DFT results

Compound & Symmetry & System & Method & Bader charge of the Cu atom (defect charge +1) [e] \\
\hline
ordered AlSb0.5As0.5 & P-4m2 & copper at an interstitial site, alloy with an ordered atomic arrangement & r2SCAN+rVV10 & -0.09 \\